Simulation summary

compound	symmetry	system	method	remark	result
Sc<sub>2</sub>ZrGaC	P4/mmm	-	HISS	-	lowest zone-centre optic mode frequency (negative when imaginary) 137.8 cm-1
La<sub>2</sub>AlSi	Pmc2<sub>1</sub>	-	MACE-MPA-0 (machine-learned potential)	-	lowest zone-centre optic mode frequency (negative when imaginary) 64.26 cm-1
AgCu<sub>2</sub>Sn<sub>4</sub>	R-3m	-	DFT (r2SCAN)	-	lowest zone-centre optic mode frequency (negative when imaginary) 53.90 cm-1
MgHgZnCdTe<sub>4</sub>	Cm	-3% biaxial strain in the (010) plane	DFT (r2SCAN)	-	lowest zone-centre optic mode frequency (negative when imaginary) 22.63 cm-1
InPOS<sub>3</sub>	P1	-	MACE-MPA-0 (machine-learned potential)	-	lowest zone-centre optic mode frequency (negative when imaginary) 64.58 cm-1
AuBiOSe	P4/nmm	on the lattice of AgBiOSe	rVV10	-	lowest zone-centre optic mode frequency (negative when imaginary) -87.04 cm-1
Pd<sub>2</sub>P	Fm-3m	-	DFT-LDA	-	lowest zone-centre optic mode frequency (negative when imaginary) 169.6 cm-1
VNb2C2	Immm	-	DFT (PBEsol)	-	lowest zone-centre optic mode frequency (negative when imaginary) 208.1 cm-1
ZnCd<sub>3</sub>S<sub>4</sub>	I-42m	-	DFT (r2SCAN)	-	lowest zone-centre optic mode frequency (negative when imaginary) 59.04 cm-1; average ε<sub>∞</sub> 5.509; isotropically averaged refractive index n(λ → ∞) 2.347
Cu<sub>2</sub>ZnGeSe<sub>3</sub>Te	Cm	-	DFT (PBEsol)	-	lowest zone-centre optic mode frequency (negative when imaginary) 56.09 cm-1
PbGe<sub>7</sub>	R3	-	DFT (r2SCAN)	metallic, and in good metals electrons carry most of the heat; the lattice part leaves out scattering by electrons, so may be too high	lowest zone-centre optic mode frequency (negative when imaginary) 49.36 cm-1; direction-averaged lattice contribution to the thermal conductivity at 300 K 3.145 W/mK; κ<sub>L</sub>,c(300 K) 3.093 W/mK; mean phonon thermal conductivity κ<sub>ph</sub> at 300 K, excluding phonon-isotope scattering 3.220 W/mK
PtPbBiO<sub>6</sub>	P312	+2.4% biaxial strain in the (0001) plane	DFT (r2SCAN)	-	lowest zone-centre optic mode frequency (negative when imaginary) 68.59 cm-1
ZrMo2VSi4	Pmm2	-	DFT (PBEsol)	-	lowest zone-centre optic mode frequency (negative when imaginary) 76.08 cm-1
Hf<sub>2</sub>CN<sub>4</sub>	P-3m1	-	DFT (PBEsol)	-	lowest zone-centre optic mode frequency (negative when imaginary) 113.7 cm-1; average ε<sub>∞</sub> 6.582; isotropically averaged refractive index n(λ → ∞) 2.565; optical birefringence (extraordinary minus ordinary) 0.379
TiHfO<sub>4</sub>	I4<sub>1</sub>/a	on the lattice of TiGeO4	PBEsol+SOC	-	lowest zone-centre optic mode frequency (negative when imaginary) 58.59 cm-1
AlGaS<sub>5</sub>	I-4	-	DFT (PBEsol)	-	lowest zone-centre optic mode frequency (negative when imaginary) 113.5 cm-1; average ε<sub>∞</sub> 8.773; isotropically averaged refractive index n(λ → ∞) 2.962; optical birefringence (extraordinary minus ordinary) -0.665